Computed values

cyclo[C(CHCH₃)CHCHCHCH]* → cyclo[C(CHCH₂)CHCHCHCH]* + H* on Ir(211); harmonic transition-state theory on rev-vdW-DF2 (remark: this method missed its lab check on barriers); log10 of the forward rate constant in s⁻¹ (200 °C) 9.4; log10 of the forward rate constant in s⁻¹ (300 °C) 9.9; log10 of the forward rate constant in s⁻¹ (400 °C) 10.3; log10 of the backward rate constant in s⁻¹ (300 °C, per site at unit coverages) 4.3; log10 of the reaction probability per collision from the gas (300 °C) 0.0
bare W(110), reaction Hf(NMe2)4 → C8H23HfN4* + H* (by C-H scission; Hf(NMe2)4 = tetrakis(dimethylamido)hafnium) at a full inhibitor layer of benzenethiol (bound by PhSH → C6H5* + S* + ½ H2; 2.0 per nm²), less one molecule per cell,, 1.48 nm² cell; rev-vdW-DF2//r2SCAN+rVV10 (remark: not checked against measurements); transition-state energy (relative to the separated reactants) -0.81 eV; activation barrier (from the adsorbed state) 0.51 eV; shift of the transition-state energy by the inhibitor (inhibited less uninhibited surface, each at its best site) 2.23 eV; reaction energy (from the separated reactants to the adsorbed products) -1.82 eV
reaction Mo(OH)* + H* → Mo* + H2O* on Si-terminated hexagonal MoSi2(10-11); RPBE//rev-vdW-DF2 (remark: the saddle is only one stage's, and another may be higher; DFT didn't follow the whole path); activation barrier from the separately adsorbed reactants 1.94 eV
V_O in amorphous In-Ga-O (In:Ga = 2:1 at. ratio), model 4 (180 atoms/cell); DD-PBE0 (remark: a learned potential made the glass; not checked against measurements); long-range migration barrier from the deepest site (charge +2) 1.49 eV
isolated W atom on substrate-free 1H-MoS₂ single layer with a same-side S vacancy pair on nearest-neighbour sites of the upper face; rev-vdW-DF2 on r2SCAN+rVV10 geometries (remark: the same calculation in r2SCAN+rVV10 missed its lab check); energy relative to the free atom (at the transition state for passing through) -3.26 eV; energy relative to an adatom on the pristine sheet (at the transition state for passing through) -1.12 eV
La-doped wurtzite GaN with La on 16.7% of cation sites, biaxially strained (0%) (0001) film, single Ga₄₀La₈N₄₈ SQS, coherent polarization reversal through the layered hexagonal phase; r2SCAN+rVV10; volume per cation site (at the transition state) 26.09 Å³; c/a ratio (at the transition state) 1.657; theoretical band gap (at the transition state) 1.33 eV
copper dialuminide (CuAl₂) (I4/mcm), randomly located aluminum vacancy defects (V_Al), 4% of Al sites, equivalent to 2.9 per 100 total lattice sites; r2SCAN on PBEsol geometries; density of states at the Fermi level 0.34 states/(eV atom)
low-density amorphous InGaZnO₄ (5.53 g/cm³), O atom (bonded to 2 Ga and 1 Zn; 3.03 Å from the defect) at an O vacancy holding one H (charge -1; as H on metal; the missing O was bonded to 1 In, 1 Ga and 2 Zn; nearest metals Zn at 1.9 Å, Ga at 1.9 Å, In at 2.3 Å, Zn at 2.4 Å and Ga at 3.5 Å); r²SCAN (remark: such values missed their lab check; a learned potential made the glass; it may ionize in a larger cell; metals trap two of the electrons, and in HSE06 such forms are almost never as stable as charge +1); quadrupole coupling C_Q of ¹⁷O 4.51 MHz; field-gradient asymmetry η 0.74
two-atom system of uncharged N and Mo in free space, lowest-lying state found, measured from the free-atom dissociation limit; scalar-relativistic PBE0 (remark: not checked against measurements); interaction energy (0.15 Å apart) 9684.8 eV; interaction energy (0.2 Å apart) 5700.4 eV; interaction energy (0.25 Å apart) 3623.9 eV; interaction energy (0.3 Å apart) 2380.4 eV; interaction energy (0.35 Å apart) 1617.2 eV; interaction energy (0.4 Å apart) 1136.1 eV
alpha-aluminum(III) oxide, substitutional Ge on the Al site (Ge_Al), q = -3, Ge relaxed off-site, no electron–phonon scattering, defect density 1e20 cm⁻³, isotropic average; HSE06 (partly with r2SCAN force constants) + T-matrix and Boltzmann transport (remark: the same calculation in r2SCAN missed its lab check on dopants that give free carriers; the defect's scattering is probably a little low; may not be converged in the phonon mesh); lattice thermal conductivity at 200 K 32.1 W/(m K); lattice thermal conductivity at 400 K 17.1 W/(m K); lattice thermal conductivity at 600 K 12.4 W/(m K)
amorphous SiO₂ with a methylated surface, used as a model of SiOCH, having 2.8 Si-CH₃ and 1.4 OH per square nanometer, trimethoxy(propyl)silane adsorbed, in-plane cell area 1.45 nm²; r2SCAN+rVV10 (remark: one patch of a glass that a learned potential made; the slab may have a lower form); change in the cell's dipole moment on adsorption (positive if its positive end points outward) 0.07 e Å; zero-point correction to the adsorption energy 0.06 eV; harmonic entropy of adsorption (250 °C, 1 bar) -222 J/(mol K)
TiBr adsorbed on Si-terminated C49-TiSi2(021) (axes a < c < b); rev-vdW-DF2 (remark: this method missed its lab check); formation energy (against Ti(s), HBr(g) and H2(g)) -2.70 eV